{"formula": "amorphous SiO2 film surface with an areal OH density of 4.1/nm²", "case": "reaction Mo(cht)(CO)3 → Mo(cht)(CO)2* + CO (Mo(cht)(CO)3 = tricarbonyl(cycloheptatriene)molybdenum) at a full inhibitor layer of bis(dimethylamino)dimethylsilane (bound by SiMe2(NMe2)2 + H* → SiC4H12N* + C2H7N; 2.1 per nm²), 1.45 nm² supercell", "xc": "ωB97M-V//r²SCAN+rVV10", "remark": "not checked against measurements; an unconfirmed saddle; one patch of a glass that a learned potential made; other bonds change too; the slab has a lower form", "transition-state level, with the zero of energy at the separated reactants [eV]": 1.25, "activation energy from the adsorbed state [eV]": 2.17, "change in transition-state energy on inhibition, inhibited minus uninhibited, most favourable site on each surface [eV]": 0.90}
{"formula": "[Zr(C2O4)2(H2O)4] in water", "case": "square antiprismatic, singlet, ligand bound by 4 carboxyl O; ligand, in any protonation state: oxalate", "xc": "B3LYP-D4/C-PCM with 12 explicit outer waters", "Zr–O(ligand carboxyl) bond distance (mean) [angstrom]": 2.195, "average Zr–OH₂ bond length [angstrom]": 2.254, "hydrogen-bond number N_HB (donor: solute, acceptor: outer waters)": 8, "number of hydrogen bonds donated to the solute by outer-shell water molecules": 3}
{"formula": "low-density non-crystalline InGaZnO4 (mass density 5.24 g/cm³)", "case": "Zn atom (bonded to 4 O at 1.88 to 2.10 Å), undefected host, quenched structure no. 8", "xc": "HSE06 on r²SCAN geometries", "remark": "such values missed their lab check; a learned potential made the glass", "C_Q (e²qQ/h) of ⁶⁷Zn [MHz]": 27.2}
{"formula": "ZrSi (zirconium monosilicide)", "sg": "Cmcm, orthorhombic", "xc": "r²SCAN + defect scattering theory", "remark": "not checked against measurements; this defect holds the excess only below a site fraction of about 2e-10 at 400 °C", "dilute-limit residual resistivity increase per at.% of excess Si, off-stoichiometry accommodated by vacancies on the Zr sublattice [μΩ-cm]": 110}
{"formula": "WSi2 (tungsten disilicide)", "sg": "I4/mmm, tetragonal", "case": "La diffusion via vacancies, substitutional on the Si site, paired with a Si vacancy, chemical potentials limited by the elemental phases or spontaneous vacancy formation, competing compounds neglected", "xc": "r2SCAN", "remark": "this method missed its lab check; may not be converged with the cell's size; an upper bound; diffusion in real samples may be far faster", "activation energy for diffusion including vacancy formation in the tungsten-rich limit [eV]": 1.07, "activation energy for diffusion including vacancy formation in the silicon-rich limit [eV]": 1.53}
{"formula": "amorphous Ta2O5 with 4.7 OH per nm²", "case": "tetrakis(dimethylamido)hafnium adsorbed on a full inhibitor layer of aniline (bound by aniline + OH* → C6H6N* + H2O; 3.9 per nm²), less one molecule per cell,, 1.27 nm² cell", "xc": "optB88-vdW//r²SCAN+rVV10", "remark": "not checked against measurements; one patch of a glass that a learned potential made; the slab has a lower form", "ΔE_ads for the molecularly adsorbed state (negative = stable) [eV]": -1.00}
{"formula": "amorphous Al2O3 with 7.2 OH per nm²", "case": "inhibitor layer of methanesulfonic acid (bound by MeSO3H + OH* → CH3SO3* + H2O), 1.11 nm² cell, 0.9 molecules per nm²", "xc": "r²SCAN+rVV10", "remark": "one patch of a glass that a learned potential made; the slab has a lower form", "vdW surface coverage fraction": 0.20, "largest opening diameter [angstrom]": 8.8, "mean height of the topmost atoms of the molecules above the surface [angstrom]": 2.6}
{"formula": "slab of Ge(110) whose top-layer atoms are each capped with one H", "case": "etch step (*Ge)(*GeH)GeF2 + HCl(g) → (*Ge)GeClF2 + *GeH2 (HCl breaking the Ge-Ge chain bond; once the site has reacted with 1 HF), 1.36 nm² surface cell", "xc": "r²SCAN+rVV10", "Ge-Cl distance at the transition state (a bond that the reaction forms) [Å]": 2.57, "Ge-H distance at the transition state (a bond that the reaction forms) [Å]": 1.78, "scissile Cl–H bond length in the transition structure [angstrom]": 1.63, "scissile Ge–Ge bond length in the transition-state geometry [angstrom]": 2.90, "TS imag. freq. (lower limit) [cm^-1]": 726}
{"formula": "an O vacancy holding one H in amorphous Ga-Zn oxide (Ga:Zn = 1:2)", "case": "Fermi level at the conduction band minimum, against ½O2 and ½H2", "xc": "HSE06 (relaxed in HSE06)", "remark": "a learned potential made the glass; not checked against measurements", "std. dev. of formation energy over sites, q = +1 [eV]": 0.34}
{"formula": "Si–H bond cleavage in Si(OH)2F-H by H2O in aqueous solution", "case": "microsolvated by 3 additional waters, in pure water, associative channel, not the lowest located", "xc": "ωB97M-V/SMD//B3LYP-D4", "remark": "this method missed its lab check", "maximum Gibbs energy rise from the reactants or any minimum to a later transition state at 25 °C [kJ mol⁻¹]": 93.6}
{"formula": "CuAl2", "sg": "I4/mcm", "case": "Mg on Al's site", "xc": "optB86b-vdW on r²SCAN geometries", "remark": "not checked against measurements", "Mg impurity formation energy, referenced to bulk Mg and bulk Al [eV]": 0.15}
{"formula": "TaC", "sg": "Fm-3m", "case": "Ni on C's site", "xc": "PBEsol on r²SCAN geometries", "remark": "not checked against measurements", "solution energy of Ni relative to bulk Ni and diamond [eV]": 2.29}
{"formula": "Cu(111) (clean surface)", "case": "inhibitor layer of ethanol (bound by EtOH → C2H5O* + ½ H2), surface cell area 1.48 nm², 0.7 molecules nm⁻²", "xc": "r²SCAN+rVV10", "vdW surface coverage fraction": 0.12, "largest opening diameter [angstrom]": 10.1, "mean height of the topmost atoms of the molecules above the surface [angstrom]": 4.3}
{"formula": "Mg (magnesium)", "sg": "Im-3m, cubic", "xc": "PBEsol", "remark": "the lattice has imaginary phonons at 295 K in one or more functionals", "a-axis lattice constant [angstrom]": 3.5559}
{"formula": "a free-standing (110) film of 5 cation layers cut from polar orthorhombic (Pmn21) HfO2", "case": "indexed on a 3.4 × 5.1 × 3.8 Å cell, in-plane lattice relaxed, with areas as cut, bare", "xc": "one-shot HSE06 on r²SCAN+rVV10 orbitals and geometries", "remark": "not checked against measurements; the film left that phase as it relaxed, and what it became depends on the search", "slab energy in excess of the bulk crystal divided by the total area of both surfaces [J/m²]": 1.064, "energy measured from that of the bulk P21/c monoclinic structure [meV per cation]": 446.0}
{"formula": "SrTiO3 (perovskite)", "case": "commensurately strained (111) thin film on SrIrO3, film space group Cc", "xc": "LDA", "remark": "not checked against measurements", "strain-induced energy change ΔE from the zero-stress state [meV per formula unit]": 12.9, "mean biaxial stress (negative if compressive) [GPa]": 3.5, "biaxial strain (positive = tensile) [%]": 1.05}
{"formula": "bare NiSi(010), in the setting Pnma, whose b is the shortest axis", "case": "C atom (bonded to 3 H and C; one of 2 alike) of intact adsorbed HNEt2, coverage 0.89 per nm²", "xc": "RPBE ΔSCF on r²SCAN+rVV10 geometries", "remark": "not checked against measurements; the thin slab distorts; the surface is metastable, as it has a lower form; the hole is probably overscreened in this small cell", "core-level C 1s binding-energy shift (relative to C bonded to 3 H and C in gaseous HNEt2, after adding the adsorbate-free surface's work function) [eV]": -0.52}
{"formula": "amorphous 3:1:2 indium-gallium-zinc oxide", "case": "O atom (neighbours Ga at 1.84 Å (which has 5 O), Zn at 1.93 Å (4 O), In at 2.12 Å (6 O); 2.38 Å from the defect) at interstitial H (charge 0; as H on metal; nearest metals Zn at 1.7 Å, Zn at 1.9 Å, In at 2.7 Å, Ga at 3.1 Å and In at 3.3 Å)", "xc": "LAK on r²SCAN geometries", "remark": "a learned potential made the glass; the structure isn't a minimum in HSE06; this form is never the stable one in HSE06", "¹⁷O a_iso [MHz]": -26.8, "principal ¹⁷O hyperfine coupling constant of smallest magnitude [MHz]": -8.4, "intermediate-magnitude principal value of the ¹⁷O hyperfine tensor [MHz]": -8.7, "¹⁷O HFC tensor principal value of greatest magnitude [MHz]": -63.3}
{"formula": "cleavage of the Al–CH3CH(CH2)CH3 bond in adsorbed Al(CH3CH(CH2)CH3)F2, yielding AlF2* + CH3CH(CH2)CH3*, on Al/Ni-terminated NiAl(110)", "xc": "harmonic transition-state theory on RPBE//rev-vdW-DF2", "log10 of the forward rate constant in s⁻¹ at 200 °C": 3.1, "log10 of the forward rate constant in s⁻¹ at 300 °C": 4.8, "log10 of the forward rate constant in s⁻¹ at 400 °C": 6.0, "log10 k_b (s⁻¹ per site, unit coverages) at 300 °C": 10.5, "log10 of the reactive sticking coefficient at 300 °C": -6.1}
{"formula": "the reaction TiI2* → TiI* + I* on Si-terminated C49-TiSi2(021) (axes a < c < b)", "xc": "harmonic transition-state theory on optB88-vdW//rev-vdW-DF2", "remark": "the same calculation in rev-vdW-DF2 missed its lab check on barriers", "log10 of the forward rate constant in s⁻¹ at 200 °C": 8.0, "log10 of the forward rate constant in s⁻¹ at 300 °C": 8.8, "log10 of the forward rate constant in s⁻¹ at 400 °C": 9.3, "log10 k_b (s⁻¹ per site, unit coverages) at 300 °C": 7.4}
{"formula": "gas-phase reaction SiCl3OC(CH3)(CHC(CH3)(O)) → CH3C(O)CHCCH2 + SiCl3OH", "xc": "CCSD(T)//PBE0-D3(BJ)", "remark": "not checked against measurements", "reaction enthalpy at 298 K [kJ mol⁻¹]": 115.8}
{"formula": "gaseous In(dmae)", "case": "name: (2-dimethylaminoethoxo)indium", "xc": "ωB97X-D3(BJ)", "Hirshfeld charge q(In) [e]": 0.21, "Hirshfeld charge on the 2-dimethylaminoethoxo ligand [e]": -0.22}
{"formula": "interstitial C near the interface of SiO2 on the polar faces of 4H-SiC", "case": "2.2 Å into the amorphous SiO2 from interface 2, the C face, (000-1), of 4H-SiC against SiO2, bonded to 2 O + 1 Si at charge +2, bonded to 1 O + 2 Si at charge -2, Fermi level at the VBM of 4H-SiC, against graphite", "xc": "r2SCAN", "remark": "one site in one model; includes a wider rearrangement of the stack; not checked against measurements", "E^f (q = +1) [eV]": 4.07, "E^f (q = 0) [eV]": 4.44}
{"formula": "As substituting for one Si atom 4.2 Å beneath the Ru/Si-terminated (110) surface of CsCl-type RuSi", "xc": "rev-vdW-DF2", "z(As) − z(top atoms of clean surface) [angstrom]": -4.19, "As off-centering distance [angstrom]": 0.02, "d_min(As–Ru) [angstrom]": 2.50, "d_min(As–Si) [angstrom]": 2.96, "partial charge on As from Bader analysis [e]": 0.17, "largest atomic displacement in the host lattice [angstrom]": 0.06}
{"formula": "gas-phase reaction Ge(nPr)4 → Ge(nPr)3 + nPr", "xc": "ωB97M-V//PBE0-D3(BJ)", "BDE at 298 K [kJ mol⁻¹]": 323.8, "reaction Gibbs energy, Δ_rG, at T = 298 K and p = 1 bar [kJ mol⁻¹]": 259, "reaction Gibbs energy, Δ_rG, at T = 500 K and p = 1 bar [kJ mol⁻¹]": 212, "reaction Gibbs energy, Δ_rG, at T = 700 K and p = 1 bar [kJ mol⁻¹]": 165}
{"formula": "zinc-blende SiGe", "sg": "F-43m, cubic", "case": "Si monovacancy, ordered-alloy cell, N↑ − N↓ equivalent to 2 μB with defect charge -2 and 1 μB with defect charge -3", "xc": "HSE06", "remark": "the spin is unsure", "offset ΔQ of the potential energy curve minima for charge states -2 and -3 [amu^½ Å]": 2.44, "maximum ionic displacement between the -2 and -3 charge states [angstrom]": 0.13}
{"formula": "Ru(0001) (clean surface)", "case": "reaction [S]* + HfCp(NMe2)3 → NMe2* + [S]Hf(C5H5)(NMe2)2* (HfCp(NMe2)3 = (cyclopentadienyl)tris(dimethylamido)hafnium) at a full inhibitor layer of benzenethiol (bound by PhSH → C6H5* + S* + ½ H2; 1.9 per nm²), 1.57 nm² supercell", "xc": "r²SCAN+rVV10", "remark": "not checked against measurements", "energy of the adsorbed products relative to the separated reactants [eV]": -0.09, "energy of the separated products relative to the separated reactants [eV]": 4.17}
{"formula": "cubic gallium antimonide", "case": "interstitial Cl atom", "xc": "DD-RSH-CAM", "remark": "a lower state may be missing; this method missed its lab check", "max. stable charge state q [e]": 1, "lower end of the stable charge-state range [e]": -1}
{"formula": "free pair of neutral cobalt and barium atoms", "case": "lowest state identified, spin-unrestricted SCF", "xc": "scalar-relativistic r²SCAN", "remark": "spin-contaminated, so the true ground state's may differ", "net unpaired electron count at an internuclear distance of 0.45 Å": 1, "net unpaired electron count at an internuclear distance of 2.2 Å": 1}
{"formula": "amorphous Ga-Zn oxide (Ga:Zn = 1:1)", "case": "O atom (of those within 4 Å) whose 1s level changes most at an O vacancy holding one H (charge +1)", "xc": "r2SCAN", "remark": "such values missed their lab check; a learned potential made the glass; some sites include a lasting rearrangement of the glass", "mean abs(C_Q) of ¹⁷O over 6 sites [MHz]": 4.20, "lower end of the range of ¹⁷O C_Q magnitudes across 6 sites [MHz]": 2.62, "maximum magnitude of the ¹⁷O quadrupolar coupling constant C_Q over 6 sites [MHz]": 5.77, "1σ width of the distribution of oxygen-17 quadrupolar coupling (C_Q) magnitudes over 6 sites [MHz]": 1.28}
{"formula": "wurtzite AlN with B replacing Al at the 180° domain wall on (21-30)", "case": "array of kinks spaced 2.5 cells apart on an IDB*, wall moves as the kinks move, defect of charge 0, wall area 82 Å²/defect", "xc": "PBEsol on r²SCAN+rVV10 geometries", "remark": "not checked against measurements", "defect-to-DW binding energy (positive means attraction) [eV]": 0.199, "unsigned energy difference of the defect between the two domains [eV]": 0.000}
{"formula": "amorphous hydrogenated carbon (a-C:H) containing 36 at.% hydrogen (C96H54 model)", "case": "reaction C=C + HF → C(F)-CH of one molecule with one C=C bond, at one 1.32 Å bond picked as typical, with the attacked C bonded to 3 C, and the double bond's other C to 3 C at angles of 116° and 126° to the bond", "xc": "r²SCAN+rVV10", "remark": "this method missed its lab check on reaction energies; the glass is a bond-switching model", "Gibbs free energy of reaction at 25 °C with each gas at 1 bar [eV]": 1.08, "Gibbs free energy of reaction at 400 °C with each gas at 1 bar [eV]": 1.71, "Gibbs free energy of reaction at 900 °C with each gas at 1 bar [eV]": 2.54}